Computed values

At the r²SCAN level, the Si_Al-H_i pair in cubic Al (space group Fm-3m, #225) (supercell with 108 lattice sites) shows a Si–H interatomic distance (most energetically favourable geometry identified) of 4.36 Å. At the r²SCAN level, O at an interstitial site in low-density amorphous InGaZnO4, ρ = 4.75 g cm⁻³ (at a site where it rests at charge 0 as a peroxide ion, with O bonded to Ga at 1.94 Å, Zn at 2.21 Å, and O bonded to Ga at 2.05 Å, In at 2.21 Å, Fermi level at the conduction band minimum, against ½O2) (remark: a learned potential made the glass; not checked against measurements, and a related check on crystals missed; a single hole may be bound too weakly; one site in one model; includes a lasting rearrangement of the glass) shows a charged-state formation energy (q = -1) of -0.43 eV. According to HSE06, a C dangling bond (backed by three Si) near the interface of nitrided SiO2 on 4H-SiC(11-20) (0.8 Å into the 4H-SiC from interface 1) (remark: one site in one model; one charge is only metastable; this method failed its lab check) has a vertical transition level for charge +1 to 0 above the VBM of 4H-SiC of 0.06 eV, a relaxation energy after the vertical transition from charge +1 to 0 of 0.46 eV and a ΔQ between the relaxed geometries of charge states +1 and 0 of 1.1 amu^½ Å. At the ωB97M-V//ωB97X-D3(BJ) level, gaseous CH3CH2OCH2CH2 (remark: not checked against measurements) shows an EA_ad (anion is a loosely bound fragment complex) of 1.13 eV. According to PBE0-D3(BJ)//ωB97X-D3(BJ), the gas-phase dissociative ionization e⁻ + GaH(NEtMe) → GaH⁺ + NEtMe + 2 e⁻ (remark: not checked against measurements) has a thermochemical threshold at 0 K of 9.96 eV. According to rev-vdW-DF2, the AbA BaB AbA configuration of a WS2/MoS2/WS2 heterostack (bottom → top) (stacking listed bottom to top, anions in uppercase, layers strained to a common in-plane lattice constant) (remark: not checked against measurements) has a distance between neighboring atomic planes at the interface of layers 1 and 2 from the bottom of 3.052 Å and a distance between neighboring atomic planes at the interface of layers 2 and 3 from the bottom of 3.052 Å. At the optB88-vdW on rev-vdW-DF2 geometries level, an ordered monolayer of the carboxylic acid C7H6O2 (R-COOH → RCOO* + ½ H2, R = phenyl) on unmodified tungsten (110) (molecular coverage 4.72 nm⁻², 2 per periodic cell) (remark: not checked against measurements) shows a ΔE_rxn per molecule (vs uncoated surface + gas, negative if favourable) of -2.75 eV. According to HSE06 on r2SCAN geometries, an In atom (bonded to 5 O; to 6 O without the defect; 3.89 Å from the defect) at an O vacancy holding two H (charge 0; as two H on metals; the missing O was bonded to 3 In and 1 Zn; nearest metals In at 2.1 Å, In at 2.2 Å, Zn at 2.3 Å, In at 3.1 Å and In at 3.2 Å) in amorphous In-Ga-Zn oxide (In:Ga:Zn = 10:1:1) (remark: such values missed their lab check, which had only other elements; a learned potential made the glass) has a ¹¹⁵In nuclear quadrupole coupling constant (C_Q) of -327 MHz. At the r2SCAN+rVV10 level, a free-standing (110) film of 4 cation layers cut from rutile (P42/mnm) SnO2 (2×1 cell, with 2 × (O replaced by 2 F) on each face per 43 Å² cell) (remark: not checked against measurements) shows a surface relaxation of the metal-layer spacing d_1,2 compared with the bulk crystal (first layer outermost, mean of both surfaces) of -0.2 % and a surface relaxation of the metal-layer spacing d_2,3 compared with the bulk crystal (first layer outermost, mean of both surfaces) of 0.0 %. According to optB88-vdW//rev-vdW-DF2, the HCOOH adsorbate on ruthenium (0001) with ethylbenzene preadsorbed at an areal density of 1.3 nm⁻² (1.59 nm² cell, PhEt: ethylbenzene) (remark: the same calculation in rev-vdW-DF2 missed its lab check on clean surfaces) has an E_ad (negative = bound) of -0.78 eV. According to r²SCAN, the As_Ga defect in CuAu-I ordered InGaAs2 (net charge +2 e, In/Ga ordering on alternate (001) planes, unlike the near-random real alloy) has a net Bader charge of one arsenic atom located 0.0 Å from the centre of the defect of 0.10 e, an As Bader charge averaged over 4 atoms located 2.5 Å from the center of the defect of -0.45 e, a Ga Bader charge averaged over 4 atoms located 4.2 Å from the center of the defect of 0.68 e and an In Bader charge averaged over 7 atoms located 4.2 Å from the center of the defect of 0.70 e. According to r2SCAN+rVV10, one NH3 molecule on free-standing monolayer h-BN with a ten-atom hole (two fused rings) whose 8 rim atoms each carry one H (the relaxed defect's two sides differ, and one is called the upper) (remark: a lower path may be missing) has a change in zero-point energy on going from the free gas to the transition state for passing through of 0.055 eV. According to HSE06, wurtzite-structure Ga0.75Sc0.25N with 16.7% of its cation sites occupied by Y (zero stress, one Ga28Sc12Y8N48 special quasirandom structure (SQS)) (remark: not checked against measurements) has a unit-cell parameter a of 3.395 Å and a c-axis lattice parameter of 5.213 Å. According to LDA, an antiparallel bilayer of InSe in AbbA BaaB stacking (stacking listed bottom to top, anions in uppercase) (remark: not checked against measurements) has a VBM relative to the vacuum level above of -5.825 eV and an E_CBM − E_vac (top side) of -4.722 eV. At the HSE06 on r2SCAN geometries level, a Ga atom (bonded to 5 O; to 4 O without the defect; 3.51 Å from the defect) at an O vacancy holding one H (charge +1; as H on metal; the missing O was bonded to 1 Ga and 2 Zn; nearest metals Ga at 1.9 Å, Zn at 2.0 Å, Zn at 2.8 Å, Zn at 3.0 Å and Zn at 3.3 Å) in amorphous In-Ga-Zn-O (In:Ga:Zn = 2:1:1) (remark: such values missed their lab check; a learned potential made the glass; the sign means little, as η is near 1) shows a C_Q(⁷¹Ga) of 13.4 MHz. According to ωB97X-D3(BJ), gaseous InBr3⁺ (doublet, cation of: indium tribromide) has an ω_harm (mode 1 of 6, numbered by increasing wavenumber) of 47 cm⁻¹, an ω_harm (mode 2 of 6, numbered by increasing wavenumber) of 65 cm⁻¹, an ω_harm (mode 3 of 6, numbered by increasing wavenumber) of 124 cm⁻¹, an ω_harm (mode 4 of 6, numbered by increasing wavenumber) of 183 cm⁻¹, an ω_harm (mode 5 of 6, numbered by increasing wavenumber) of 231 cm⁻¹ and an ω_harm (mode 6 of 6, numbered by increasing wavenumber) of 358 cm⁻¹.